First-principles data

Ti3SrBa2O9 [Cmmm], at 4 GPa by PET-MAD-S 1.6 (machine-learned potential) → volume 12.2 Å³ per atom